DFT results

We ran DFT-r2SCAN on the jump of one solute Ge atom into a neighboring Mo vacancy in Mo (#229) (jump vector (0.5, 0.5, 0.5) in fractional coordinates, jump length 2.73 Å) (remark: not checked against measurements) and found that its forward hop barrier is 0.36 eV. When interstitial O in a-InGaZnO<sub>4</sub> cooled at a rate of 270 K ps⁻¹ (E<sub>F</sub> at the CBM, referenced to ½O<sub>2</sub>) is calculated with DFT-r2SCAN (remark: a learned potential made the glass; not checked against measurements, and a related check on crystals missed), the root-mean-square deviation of the formation energy from its site average, charge 0 is 0.21 eV and the root-mean-square deviation of the formation energy from its site average, charge -2 is 0.36 eV.